Simulation summary

DFT (PBEsol) predicts that a (111) slab of Cs₂NpBr₆ [Fm-3m, no. 225] (slab thickness = 12.7 Å) (remark: doubtful) has a calculated bandgap energy of 0.00 eV. DFT (PBEsol) predicts that Fe8Al3 [R-3m] has a formation energy of -0.21 eV per atom. WC predicts that a (010) slab of SrMg₃SnN₄ [Cm, no. 8] (slab thickness = 6.9 Å) has an ionization potential of 3.67 eV. r2SCAN+SOC gives a neutral S vacancy in Tl₆SBr₄ [P4/mnc, no. 128] (pure-element reservoirs, 44-atom supercell) (remark: doubtful: it includes the strain energy of another functional's geometry) an E_form of 2.60 eV. r2SCAN+D3(BJ)-ATM predicts that a (10-10) slab of Cu₅In [P-62m, no. 189] (slab thickness = 15.9 Å) has a calculated bandgap energy of 0.00 eV. AK13 gives Co₂B₂O₅ [P-1, no. 2] a highest spin magnetic moment among all atomic sites of 2.745 Bohr magnetons. r2SCAN meta-GGA gives InGaAl₄As₆ [Cm, no. 8] (remark: doubtful) a me* of 0.32 mₑ. EAM (force field) predicts that Pd₂Ag₅ [C2/c, no. 15] has a V/N of 16.4 Å³/atom. HSE06 hybrid DFT gives a Pb dopant on a Zr site (site 4 of 4) in Zr₅Te₆ [P-3m1, no. 164] (1 in every 15 substituted) (remark: doubtful: it includes the strain energy of another functional's geometry) an energy of substitution of 2.71 eV. HSE06 hybrid DFT gives a (10-10) slab of Sr₆RhSb₂ [P-62m, no. 189] (slab thickness = 7.5 Å) a calculated bandgap energy of 0.00 eV. DFT (PBEsol) gives the (101) surface of Ti3FeIr2 [P4/mmm] (11.2 Å film) a workfunction of 3.78 eV. DFT (PBEsol) gives ordered LaIr₂Si₀.₇₅Ge₁.₂₅ [C2, no. 5] a density of states within about 0.4 eV of the Fermi energy of 0.533 states/eV per atom and a mixing energy relative to LaIr₂Ge₂ and LaIr₂Si₂ in the P4/nmm structure of -4.523 meV atom⁻¹. DFT (PBEsol) gives a (11-20) slab of ZnAlSbTe [R3m, no. 160] (slab thickness = 8.7 Å) a surface energy per unit area of 0.47 J m⁻². HSE06 hybrid DFT gives Ca₆MoO₈ [Fm-3m, no. 225] a highest spin magnetic moment among all atomic sites of 1.626 Bohr magnetons. B1WC gives ordered Cd₀.₈Zn₀.₂Se₀.₈S₀.₂ [P1, no. 1] a calculated bandgap energy of 1.56 eV. r2SCAN+SOC predicts that Hf₃Zr₂C₃N₂ [P1, no. 1] has a density of states within about 0.4 eV of the Fermi energy of 0.210 states/eV per atom. TM gives an atomically thin sheet of In₈S₁₁Br a calculated maximum bandgap in the neighbourhood of the Fermi energy of 2.029 eV and a calculated ε(lowest unoccupied) − ε(highest occupied) of 0.000 eV. optB86b-vdW predicts that ordered Ga₀.₂Al₀.₈P₀.₂As₀.₈ [Cm, no. 8] has a calculated maximum bandgap in the neighbourhood of the Fermi energy of 1.452 eV and a calculated ε(lowest unoccupied) − ε(highest occupied) of 1.452 eV. TM gives the (110) surface of Ba3O [Cmme] (6.0 Å film) a density of states within about 0.2 eV of the Fermi energy of 1.383 states/eV per atom. r2SCAN meta-GGA gives a (110) slab of SrAuBi [F-43m, no. 216] (slab thickness = 12.5 Å) an EA of 3.38 eV. WC gives a (100) slab of LaNiCuAl₂ [P4/nmm, no. 129] (slab thickness = 10.6 Å) a density of states within about 0.2 eV of the Fermi energy of 0.818 states/eV per atom. r2SCAN meta-GGA gives a (001) slab of FePdSb₄ [P2₁/c, no. 14] (slab thickness = 6.4 Å) (remark: doubtful) a workfunction of 4.48 eV. AM05 predicts that a neutral Zr vacancy in ordered Zr₀.₅Ti₀.₅Zn₂ [F-43m, no. 216] (24-atom supercell) (remark: doubtful) has a net spin magnetic moment per cell of 4.176 Bohr magnetons. rVV10 gives a neutral Te antisite on the Sb site in SbTeI [C2/m, no. 12] (pure-element reservoirs, 36-atom supercell) (remark: doubtful) an E_form of 0.95 eV.